Calculated properties

LAK on r2SCAN geometries predicts that a Ga atom (bonded to 5 O; 3.64 Å from the defect) at an O vacancy holding one H (charge -1; as H on metal; the missing O was bonded to 1 In and 3 Ga; nearest metals In at 2.0 Å, Ga at 2.1 Å, Ga at 2.2 Å, Ga at 2.4 Å and Ga at 3.2 Å) in a-In-Ga-O (cation ratio In:Ga = 1:2) (remark: such values missed their lab check; a learned potential made the glass; metals trap two of the electrons, and in HSE06 such forms are almost never as stable as charge +1) has a nuclear quadrupole coupling constant C_Q of ⁷¹Ga of -18.2 MHz.
HSE06 on r2SCAN geometries predicts that a Ga atom (bonded to 4 O; 3.80 Å from the defect) at interstitial H (charge -1; as H on metal; nearest metals Zn at 1.6 Å, Zn at 1.7 Å, Ga at 2.8 Å, Zn at 3.3 Å and Ga at 3.3 Å) in amorphous In-Ga-Zn oxide (In:Ga:Zn = 2:1:2) (remark: such values missed their lab check; a learned potential made the glass; usually not the lowest form at this charge) has a nuclear quadrupole coupling constant C_Q of ⁷¹Ga of -23.6 MHz.
HSE06 on r2SCAN geometries predicts that a Ga atom (neighbours O at 1.84, 1.85 and 1.86 Å; H at 1.61 Å; nearest metal In at 3.03 Å; 1.61 Å from the defect) at an O vacancy holding two H (charge 0; as two H on metals; the missing O was bonded to 1 In, 1 Ga and 2 Zn; nearest metals Ga at 1.9 Å, Zn at 2.1 Å, Zn at 2.1 Å, In at 2.4 Å and Zn at 3.3 Å) in amorphous multicomponent oxide with In, Ga and Zn cations in a mole ratio of 2:1:3 (remark: such values missed their lab check; a learned potential made the glass) has a nuclear quadrupole coupling constant C_Q of ⁷¹Ga of 14.6 MHz and an EFG tensor asymmetry of 0.68.
LAK on r2SCAN geometries predicts that a Ga atom (bonded to 5 O; to 4 O without the defect; 3.57 Å from the defect) at an O vacancy holding one H (charge -1; as H on metal; the missing O was bonded to 1 In, 1 Ga and 2 Zn; nearest metals Ga at 1.5 Å, Zn at 1.9 Å, Zn at 2.6 Å, In at 2.7 Å and Ga at 3.6 Å) in amorphous In-Ga-Zn oxide (In:Ga:Zn = 1:3:2) (remark: such values missed their lab check; a learned potential made the glass; it may ionize in a larger cell; metals trap two of the electrons, and in HSE06 such forms are almost never as stable as charge +1) has a nuclear quadrupole coupling constant C_Q of ⁷¹Ga of 12.4 MHz.
LAK on r2SCAN geometries predicts that a Ga atom (bonded to 4 O at 1.82 to 1.87 Å) (the lower in coupling of 2 such) in reduced-density amorphous InGaZnO<sub>4</sub> (ρ = 4.75 g cm⁻³) (defect-free, melt-quenched sample 5) (remark: such values missed their lab check; a learned potential made the glass) has a nuclear quadrupole coupling constant C_Q of ⁷¹Ga of -12.7 MHz.
LAK on r2SCAN geometries predicts that a Ga atom (bonded to 4 O; 3.57 Å from the defect) at an O vacancy holding two H (charge +2; as one H on metal and a hydroxyl; the missing O was bonded to 1 In and 2 Ga; nearest metals Ga at 1.6 Å, Ga at 2.0 Å, In at 2.6 Å, Ga at 3.2 Å and Ga at 3.3 Å) in amorphous multicomponent oxide with In, Ga and Zn cations in a mole ratio of 1:4:1 (remark: such values missed their lab check; a learned potential made the glass) has a nuclear quadrupole coupling constant C_Q of ⁷¹Ga of 14.1 MHz.
r2SCAN meta-GGA gives a Ga atom (bonded to 5 O; 2.75 Å from the defect) at an O vacancy (charge +2; the missing O was bonded to 1 Ga and 3 Zn; nearest metals Zn at 2.2 Å, Zn at 2.4 Å, Ga at 2.7 Å, Zn at 2.9 Å and In at 3.5 Å) in amorphous multicomponent oxide with In, Ga and Zn cations in a mole ratio of 1:2:1 (remark: such values missed their lab check; a learned potential made the glass; the sign means little, as η is near 1) a nuclear quadrupole coupling constant C_Q of ⁷¹Ga of 16.3 MHz and an EFG tensor asymmetry of 0.93.
LAK on r2SCAN geometries predicts that a Ga atom (bonded to 5 O; 3.60 Å from the defect) at interstitial H (charge -1; as H on metal; nearest metals In at 1.8 Å, In at 2.1 Å, Zn at 2.2 Å, Zn at 2.8 Å and Ga at 3.0 Å) in amorphous multicomponent oxide with In, Ga and Zn cations in a mole ratio of 4:1:1 (remark: such values missed their lab check; a learned potential made the glass; the structure isn't a minimum in HSE06; usually not the lowest form at this charge) has a nuclear quadrupole coupling constant C_Q of ⁷¹Ga of -11.4 MHz.
LAK on r2SCAN geometries gives a Ga atom (bonded to 4 O; to 5 O without the defect; 2.35 Å from the defect) at an O vacancy holding two H (charge +2; as one H on metal and a hydroxyl; the missing O was bonded to 4 Ga; nearest metals Ga at 1.8 Å, Ga at 2.1 Å, Ga at 2.2 Å, Ga at 2.4 Å and Ga at 3.3 Å) in Ga<sub>2</sub>O<sub>3</sub> in the amorphous phase (remark: such values missed their lab check; a learned potential made the glass) a nuclear quadrupole coupling constant C_Q of ⁷¹Ga of -23.4 MHz.
r2SCAN meta-GGA gives a Ga atom (bonded to 5 O at 1.88 to 2.03 Å) in a-In-Ga-O (cation ratio In:Ga = 1:1) (defect-free, melt-quenched sample 1) (remark: such values missed their lab check; a learned potential made the glass) a nuclear quadrupole coupling constant C_Q of ⁷¹Ga of -9.6 MHz and an EFG tensor asymmetry of 0.81.
HSE06 on r2SCAN geometries predicts that a Ga atom (bonded to 5 O; 2.41 Å from the defect) at interstitial H (charge -1; as a hydroxyl; nearest metals Ga at 2.4 Å, In at 2.5 Å, Ga at 2.6 Å, In at 2.6 Å and In at 2.7 Å) in a-In-Ga-O (cation ratio In:Ga = 2:1) (remark: such values missed their lab check; a learned potential made the glass; metals trap two of the electrons, and in HSE06 such forms are almost never as stable as charge +1) has a nuclear quadrupole coupling constant C_Q of ⁷¹Ga of 28.8 MHz.
r2SCAN with semicore states predicts that a Ga atom (bonded to 4 O at 1.82 to 1.89 Å) in amorphous In-Ga-Zn oxide (In:Ga:Zn = 2:1:1) (defect-free, quenched sample 3) (remark: such values missed their lab check; a learned potential made the glass) has a nuclear quadrupole coupling constant C_Q of ⁷¹Ga of 8.6 MHz.
LAK on r2SCAN geometries gives a Ga atom (neighbours O at 1.83, 1.88 and 1.94 Å; H at 1.57 Å; nearest metal Zn at 3.04 Å; 1.57 Å from the defect) at an O vacancy holding one H (charge -1; as H on metal; the missing O was bonded to 1 Ga and 3 Zn; nearest metals Zn at 1.4 Å, Zn at 1.4 Å, Zn at 1.6 Å, Zn at 3.4 Å and Zn at 3.4 Å) in amorphous multicomponent oxide with In, Ga and Zn cations in a mole ratio of 1:3:6 (remark: such values missed their lab check; a learned potential made the glass; metals trap two of the electrons, and in HSE06 such forms are almost never as stable as charge +1) a nuclear quadrupole coupling constant C_Q of ⁷¹Ga of 23.7 MHz and an EFG tensor asymmetry of 0.64.